DFT results

Na2SnTeO6 in No. 182; r2SCAN; crystal density 4.82 g cm⁻³; E_hull (compound itself excluded from the hull) -27 meV atom⁻¹; cohesive energy (E_coh) 4.15 eV atom⁻¹
Cu2As in No. 129; r2SCAN; crystal density 8.00 g cm⁻³; E_hull (compound itself excluded from the hull) 14 meV atom⁻¹; cohesive energy (E_coh) 3.54 eV atom⁻¹; density of states at the Fermi level 0.32 per eV per atom
TlCdHfF7 in No. 63; r2SCAN; crystal density 6.53 g cm⁻³; E_hull (compound itself excluded from the hull) -1 meV atom⁻¹; cohesive energy (E_coh) 4.78 eV atom⁻¹
Ir5Ga4Sn in No. 123; r2SCAN; crystal density 15.53 g cm⁻³; E_hull (compound itself excluded from the hull) 66 meV atom⁻¹; cohesive energy (E_coh) 5.35 eV atom⁻¹; density of states at the Fermi level 0.18 per eV per atom
MnP-type PdGe in Pnma; r2SCAN+rVV10; crystal density 9.32 g cm⁻³; E_hull (compound itself excluded from the hull) -31 meV atom⁻¹; cohesive energy (E_coh) 4.69 eV atom⁻¹; density of states at the Fermi level 0.26 per eV per atom
RhCuSn in No. 194; r2SCAN; crystal density 10.41 g cm⁻³; E_hull (compound itself excluded from the hull) 150 meV atom⁻¹; cohesive energy (E_coh) 4.35 eV atom⁻¹; density of states at the Fermi level 0.36 per eV per atom
CaLaPtGe in No. 38; r2SCAN; crystal density 7.37 g cm⁻³; cohesive energy (E_coh) 4.86 eV atom⁻¹; density of states at the Fermi level 0.781 per eV per atom
SrRh2 in No. 227; PBE; crystal density 8.37 g cm⁻³; E_hull (compound itself excluded from the hull) -153 meV atom⁻¹; cohesive energy (E_coh) 4.59 eV atom⁻¹; density of states at the Fermi level 1.44 per eV per atom [observed: density = 8.605 g/cm³ (Cu2Mg type (C15))]
PrPaO4 in P4/mmm; r2SCAN; crystal density 8.73 g cm⁻³; E_hull (compound itself excluded from the hull) 34 meV atom⁻¹
CsSnF3 in Pm-3m; r2SCAN; crystal density 4.83 g cm⁻³; E_hull (compound itself excluded from the hull) 136 meV atom⁻¹; cohesive energy (E_coh) 3.89 eV atom⁻¹
Ir6BeSn5B in P-62m; r2SCAN; crystal density 13.64 g cm⁻³; E_hull (compound itself excluded from the hull) -15 meV atom⁻¹; cohesive energy (E_coh) 5.66 eV atom⁻¹; density of states at the Fermi level 0.23 per eV per atom
Ba3La4O9 in No. 146; r2SCAN; crystal density 5.84 g cm⁻³; E_hull (compound itself excluded from the hull) 55 meV atom⁻¹; cohesive energy (E_coh) 6.25 eV atom⁻¹